hexagonal Ta₅GeC₄ (P6̄m2) was studied in r²SCAN, where its theoretical energy gap equals 0.00 eV.
Within r²SCAN, triclinic InTa₃O₉ (P1̄) is found to have a ΔEf of -2.86 eV atom⁻¹.
P4S6 (P21/m) was studied in r2SCAN+D4, where its theoretical energy gap equals 2.31 eV.
Measurements on CuAlSnSe4 (tetragonal) find a band gap of 1.9 eV. tetragonal CuAlSnSe₄ (I4̄) was studied in HSEsol, where its theoretical energy gap equals 1.75 eV.
KAuSe (Cmcm) was studied in GGA-PBE, where its theoretical minimum direct band gap equals 2.00 eV.
triclinic MnAlO₃ (P1̄) was studied in PBEsol+DMFT at 600 K, where its relative spectral weight of the magnetic ions at the poorer edge of that gap equals 59 %.
monoclinic AgCrPS₅ (C2/m) was studied in r2SCAN+rVV10, where its magnetization M equals 0.25 μB/atom.
cubic Cs₂NaSbF₆ (Fm3̄m) was studied in r2SCAN+rVV10, where its magnetization M equals 0.00 μB/atom.
Within r2SCAN+rVV10, orthorhombic NiThTe (Pnma) is found to have a ΔEf of -0.90 eV atom⁻¹.
Within GGA-PBE, hexagonal Sc₆ZrAs₃ (P6₃mc) is found to have a crystal density of 4.61 g/cm³, a decomposition energy (negative if stable) of 17 meV per atom, a cohesion energy of 4.86 eV atom⁻¹ and a D(EF) of 0.67 per eV per atom.
triclinic CuPtF₆ (P1̄) was studied in GGA-PBE, where its ΔEf equals -1.41 eV atom⁻¹.
orthorhombic K₄CuAlTe₄ (I222) was studied in r2SCAN+rVV10, where its magnetization M equals 0.00 μB/atom.
monoclinic V₂MoTc₂Cl₁₅ (C2) was studied in r2SCAN+rVV10, where its crystal density equals 3.46 g/cm³, its decomposition energy (negative if stable) equals 6 meV per atom and its cohesion energy equals 3.79 eV atom⁻¹.
tetragonal BaMg₄SiP₂ (P4/mmm) was studied in r²SCAN, where its crystal density equals 2.92 g/cm³, its decomposition energy (negative if stable) equals 38 meV per atom and its cohesion energy equals 3.29 eV atom⁻¹.
Within r2SCAN+D4, orthorhombic BOF (Pca2₁) is found to have a theoretical energy gap of a single layer in vacuum of 10.11 eV.
cubic Rb₃As (Fm3̄m) was studied in HSE, where its theoretical energy gap equals 1.08 eV.
Within r²SCAN, monoclinic Li₃SbO₄ (C2/c) is found to have a theoretical energy gap of 3.88 eV.
Within r2SCAN+U, trigonal La₃Mn₂NbO₉ (P321) is found to have a magnetization M of 0.00 μB/atom.
Within r2SCAN+rVV10, triclinic LiAgB₂O₄ (P1) is found to have a crystal density of 4.11 g/cm³ and a cohesion energy of 5.70 eV atom⁻¹.
Within r²SCAN, trigonal Ba₂SnSb₂S₆ (P3̄) is found to have a cell volume per atom of 30.1 Å³/atom.
orthorhombic NaOH·4H₂O (Imm2) was studied in r2SCAN+rVV10, where its cell volume per atom equals 8.8 Å³/atom.
Within r²SCAN, rhombohedral MgAl₂GeO₆ (R3) is found to have a decomposition energy (negative if stable) of 31 meV per atom.
monoclinic SrCuMn₂O₆ (C2/m) was studied in r²SCAN, where its cell volume per atom equals 12.9 Å³/atom.
Within r²SCAN, rhombohedral RbPbBr₃ (R3̄) is found to have a magnetization M of 0.00 μB/atom.